| Crystal | Case | Method | Remark | Result |
|---|---|---|---|---|
| amorphous SiO₂ surface with an OH density of 4.1 nm⁻² | MoCl5 adsorbed on a full inhibitor layer of (dimethylamino)dimethyl(3,3,3-trifluoropropyl)silane (bound by SiMe2(C2H4CF3)(NMe2) + H* → SiC5H10F3* + C2H7N; 2.1 per nm²), cell footprint 1.45 nm² | transition-state theory on HSE06-D3(BJ)//r2SCAN+rVV10 | not checked against measurements; one patch of a glass that a learned potential made; the slab has a lower form; with estimated vibrations | Arrhenius E_des for intact molecular desorption at 400 °C 0.54 eV; log10 of the molecular desorption rate constant in s⁻¹ at 250 °C 11.3; log10 of the molecular desorption rate constant in s⁻¹ at 400 °C 12.5; log10 of the molecular desorption rate constant in s⁻¹ at 550 °C 13.2 |
| aminated monoclinic HfO₂(001) surface with 3.8 NH₂ and 3.8 OH groups per nm² (all in bridging sites) | MoOCl4 adsorbed, cell footprint 1.06 nm² | transition-state theory on HSE06-D3(BJ)//r2SCAN+rVV10 | not checked against measurements; the slab has a lower form | Arrhenius E_des for intact molecular desorption at 250 °C 1.43 eV; log10 of the molecular desorption rate constant in s⁻¹ at 150 °C 1.1; log10 of the molecular desorption rate constant in s⁻¹ at 250 °C 4.4; log10 of the molecular desorption rate constant in s⁻¹ at 350 °C 6.6; log10 of the molecular desorption rate constant in s⁻¹ at 450 °C 8.1 |
| clean Cu(110) surface | tricarbonyl(trimethylenemethane)ruthenium adsorbed on a full inhibitor layer of (dimethylamino)trimethylsilane (bound by SiMe3(NMe2) → SiC5H14N* + ½ H2; 1.9 per nm²), cell footprint 1.08 nm² | transition-state theory on optB88-vdW//r2SCAN+rVV10 | not checked against measurements; with estimated vibrations | Arrhenius E_des for intact molecular desorption at 250 °C 0.70 eV; log10 of the molecular desorption rate constant in s⁻¹ at 150 °C 9.2; log10 of the molecular desorption rate constant in s⁻¹ at 250 °C 10.8; log10 of the molecular desorption rate constant in s⁻¹ at 350 °C 11.9 |
| bare Ru(0001) | bis(acetylacetonato)dioxomolybdenum adsorbed, 1.57 nm² cell | transition-state theory on r2SCAN+rVV10 | a bond of the adsorbed molecule is much longer than in the gas | Arrhenius E_des for intact molecular desorption at 250 °C 3.94 eV; lg(A/s⁻¹) for desorption of the undissociated molecule, T = 250 °C 22.1; log10 of the molecular desorption rate constant in s⁻¹ at 150 °C -24.9; log10 of the molecular desorption rate constant in s⁻¹ at 250 °C -15.9; log10 of the molecular desorption rate constant in s⁻¹ at 350 °C -9.8; log10 of the molecular desorption rate constant in s⁻¹ at 450 °C -5.5 |
| pristine (100) surface of TiN | bis(ethylcyclopentadienyl)ruthenium adsorbed on a full inhibitor layer of CF3C2H4SH (bound by CF3C2H4SH → C3H4SF3* + ½ H2; 5.6 per nm²), less one molecule per cell,, cell footprint 1.78 nm² | transition-state theory on optB88-vdW//r2SCAN+rVV10 | not checked against measurements; with estimated vibrations | Arrhenius E_des for intact molecular desorption at 250 °C 0.84 eV; log10 of the molecular desorption rate constant in s⁻¹ at 150 °C 8.3; log10 of the molecular desorption rate constant in s⁻¹ at 250 °C 10.2; log10 of the molecular desorption rate constant in s⁻¹ at 350 °C 11.5 |
| (2×1)-O/W(110) with 1/2 ML of O at 3-fold sites | tricarbonyl(trimethylenemethane)ruthenium adsorbed on a full inhibitor layer of (dimethylamino)trimethylsilane (bound by SiMe3(NMe2) → SiC3H9* + C2H6N*; 1.2 per nm²), cell footprint 1.70 nm² | transition-state theory on r2SCAN+rVV10 | not checked against measurements; the inhibitors move aside, over an unknown barrier; with estimated vibrations | Arrhenius E_des for intact molecular desorption at 250 °C 0.87 eV; lg(A/s⁻¹) for desorption of the undissociated molecule, T = 250 °C 19.6; log10 of the molecular desorption rate constant in s⁻¹ at 150 °C 9.3; log10 of the molecular desorption rate constant in s⁻¹ at 250 °C 11.3; log10 of the molecular desorption rate constant in s⁻¹ at 350 °C 12.6 |
| a-WO₃ with 4.1 OH/nm² (W native oxide model) | HfCl4 adsorbed on a full inhibitor layer of butylphosphonic acid (bound by BuPO3H2 + OH* → PC4H10O3* + H2O; 1.4 per nm²), cell footprint 1.46 nm² | transition-state theory on rev-vdW-DF2//r2SCAN+rVV10 | not checked against measurements; one patch of a glass that a learned potential made; the adsorbed precursor has a lower state, perhaps behind a barrier; with estimated vibrations | Arrhenius E_des for intact molecular desorption at 250 °C 0.90 eV; log10 of the molecular desorption rate constant in s⁻¹ at 150 °C 6.7; log10 of the molecular desorption rate constant in s⁻¹ at 250 °C 8.8; log10 of the molecular desorption rate constant in s⁻¹ at 350 °C 10.1 |
| θ-TaN(0001) with 1 ML NH on the next-layer N sites | (dimethylamino)trimethylsilane adsorbed, cell footprint 0.89 nm² | transition-state theory on r2SCAN+rVV10 | not checked against measurements; a structure isn't fully relaxed | Arrhenius E_des for intact molecular desorption at 250 °C 0.57 eV; lg(A/s⁻¹) for desorption of the undissociated molecule, T = 250 °C 17.4; log10 of the molecular desorption rate constant in s⁻¹ at 150 °C 10.6; log10 of the molecular desorption rate constant in s⁻¹ at 250 °C 12.0; log10 of the molecular desorption rate constant in s⁻¹ at 350 °C 12.8 |
| clean Pt(111) surface | MoO2Cl2 adsorbed on a full inhibitor layer of pyridine (bound by pyridine → C5H4N* + ½ H2; 4.2 per nm²), less one molecule per cell,, cell footprint 1.67 nm² | transition-state theory on r2SCAN+rVV10 | not checked against measurements; with estimated vibrations | Arrhenius E_des for intact molecular desorption at 400 °C 1.61 eV; lg(A/s⁻¹) for desorption of the undissociated molecule, T = 400 °C 17.4; log10 of the molecular desorption rate constant in s⁻¹ at 250 °C 1.8; log10 of the molecular desorption rate constant in s⁻¹ at 400 °C 5.3; log10 of the molecular desorption rate constant in s⁻¹ at 550 °C 7.5 |
| amorphous Si₃N₄ with surface densities of 4.3 NH₂ and 4.3 NH per nm² | bis(1-dimethylamino-2-propoxo)copper adsorbed, cell footprint 2.33 nm² | transition-state theory on r2SCAN+rVV10 | not checked against measurements; one patch of a glass that a learned potential made; the slab has a lower form | Arrhenius E_des for intact molecular desorption at 250 °C 1.22 eV; lg(A/s⁻¹) for desorption of the undissociated molecule, T = 250 °C 18.6; log10 of the molecular desorption rate constant in s⁻¹ at 150 °C 4.1; log10 of the molecular desorption rate constant in s⁻¹ at 250 °C 6.8; log10 of the molecular desorption rate constant in s⁻¹ at 350 °C 8.7; log10 of the molecular desorption rate constant in s⁻¹ at 450 °C 10.0 |
| pristine (100) surface of TiC | bis(cyclopentadienyl)ruthenium adsorbed, cell footprint 1.21 nm² | transition-state theory on rev-vdW-DF2//r2SCAN+rVV10 | not checked against measurements | Arrhenius E_des for intact molecular desorption at 250 °C 0.47 eV; log10 of the molecular desorption rate constant in s⁻¹ at 150 °C 10.3; log10 of the molecular desorption rate constant in s⁻¹ at 250 °C 11.4; log10 of the molecular desorption rate constant in s⁻¹ at 350 °C 12.1; log10 of the molecular desorption rate constant in s⁻¹ at 450 °C 12.6 |
| amorphous MoO₃ surface bearing 4.1 OH groups per square nanometer, a model of the native oxide on Mo metal | MoCl5 adsorbed on a full inhibitor layer of butylphosphonic acid (bound by BuPO3H2 + OH* → PC4H10O3* + H2O; 3.4 per nm²), less one molecule per cell,, cell footprint 1.46 nm² | transition-state theory on r2SCAN+rVV10 | not checked against measurements; one patch of a glass that a learned potential made; the reference layer relaxed to a lower form; with estimated vibrations | Arrhenius E_des for intact molecular desorption at 400 °C 0.91 eV; lg(A/s⁻¹) for desorption of the undissociated molecule, T = 400 °C 17.4; log10 of the molecular desorption rate constant in s⁻¹ at 250 °C 8.5; log10 of the molecular desorption rate constant in s⁻¹ at 400 °C 10.5; log10 of the molecular desorption rate constant in s⁻¹ at 550 °C 11.8 |